Simulation summary

PBE predicts that F6 K1 Rb2 V1 in Fm-3m, cubic ([111] axis strained uniaxially by -1.2%) has a DOS near E_F (about ±0.2 eV) of 0.755 states/eV per atom, a spin polarization near the Fermi level of 100 %, a maximum local spin moment of 1.828 Bohr magnetons, an energy relative to the unstrained structure of 0.140 meV per atom and a uniaxial stress σ (positive in tension) of -0.258 GPa.

PET-OMat-S (machine-learned potential) gives Cl2 Hg1 Na1 in P4/mmm, tetragonal a volume per atom of 26.0 Å3/atom.

PBE gives Co1 Mo1 Ru1 W1 in Pmmm, orthorhombic a DOS near E_F (about ±0.2 eV) of 0.823 states/eV per atom and an average band velocity magnitude at E_F of 5.196 10⁵ m/s.

r2SCAN gives Ag1 Al1 Mo2 O8 in P2/c, monoclinic a volume per atom of 11.4 Å3/atom.

PET-OMat-S (machine-learned potential) predicts that Al2 As1 In2 Sb3 in Pmm2, orthorhombic has a ΔE_f of -0.16 eV per atom.

PBEsol predicts that Si2 Sn1 in Cm, monoclinic ([100] axis strained uniaxially by +1.2%) has a unit-cell parameter a of 15.37 Å, a lattice parameter b of 4.078 Å, a c of 9.745 Å, a theoretical density of 3.956 g/cm³, a mean nearest-neighbour distance of 2.437 Å and a d_min(Si–first shell) of 2.336 Å.

RPBE predicts that O7 Sc2 Si1 Ti1 in Cm, monoclinic (remark: doubtful: it includes the strain energy of another functional's geometry) has a ΔE_f of -3.03 eV per atom.

WC predicts that CoFe in Cmm2 (+4.5% biaxial strain in the (010) plane) has a density of states at the Fermi level of 1.043 states/eV per atom, a spin polarization near the Fermi level of -63.77 % and a maximum local spin moment of 2.614 Bohr magnetons. Experimentally, unstrained CoFe (Pm-3m) has an ordered moment of 2.9 μB (for Fe).

LAK gives C4 Nb1 W3 in P4/mmm, tetragonal a DOS near E_F (about ±0.2 eV) of 0.467 states/eV per atom.

LDA predicts that ordered Hf0.5Zr0.5O2 in P-4m2, tetragonal has a volume per atom of 10.7 Å3/atom.

PBE+U gives KMn4O8 in C2/m a volume per atom of 15.3 Å3/atom.

PW91 gives a 2D sheet of tin selenide (SnSe) an ionization potential of 4.45 eV.

r2SCAN predicts that a 2D sheet of Bi2 Ge1 Te4 (biaxial strain ε_∥ = -1%) (remark: doubtful) has an electron affinity χ of 4.42 eV.

AM05 predicts that Ba2 O6 Sn1 Zr1 in P4/mmm, tetragonal has a single-crystal elastic constant C33 of 291.7 GPa, a single-crystal elastic constant C44 of 88.88 GPa, a Hill-averaged Poisson ratio of 0.231, a longitudinal sound speed in the polycrystalline material of 6.428 km s⁻¹, a speed of sound (shear waves, polycrystal) of 3.804 km s⁻¹ and a θ_D from the mean sound velocity of 513.7 K.

PBE+U predicts that Co2 F7 Rb1 in Cmmm, orthorhombic has a maximum local spin moment of 3.200 Bohr magnetons.

PBEsol gives Pt2VPdGe2Si2 in Pm a DOS near E_F (about ±0.2 eV) of 0.562 states/eV per atom, a spin polarization near the Fermi level of -4.48 % and a maximum local spin moment of 0.787 Bohr magnetons.

PBE+U predicts that As1 O7 V3 in R3m, rhombohedral has a net magnetic moment μ of 0.55 μ_B/atom.

optB88-vdW predicts that ordered GeS0.6Se1.4 in P3m1, trigonal has a DOS near E_F (about ±0.4 eV) of 0.346 states/eV per atom.

PBE+U predicts that K2Cr2Sb2O7 in C2/m has a maximum local spin moment of 2.810 Bohr magnetons.

MACE-MPA-0 (machine-learned potential) gives Fe5 Mn1 Se6 in P-3m1, trigonal ((0001) plane strained biaxially by -1.2%) a volume per atom of 16.1 Å3/atom.

rSCAN gives a 2D sheet of carbon (C) (+1% in-plane uniaxial strain perpendicular to the shortest lattice vector) (remark: doubtful: the k-mesh, or the interpolation on it, may be too coarse; without LO-TO splitting) an ω_max(Γ) of 1612 cm-1.

rev-vdW-DF2 predicts that Sn2Ge2SeS2Te in Pm (+0.8% uniaxial strain along [001]) has a volume per atom of 26.0 Å3/atom.

PBEsol predicts that Al2 Ni1 Ru1 in P4/mmm, tetragonal ((001) plane strained biaxially by -3%, remaining dimensions unchanged) has a wavenumber of the lowest-lying optical phonon at the Brillouin zone centre (negative if imaginary) of 189.9 cm-1.

PBE gives Co1 Ge1 in Pm-3m, cubic (non-spin-polarized) (remark: doubtful) a DOS near E_F (about ±0.4 eV) of 1.044 states/eV per atom.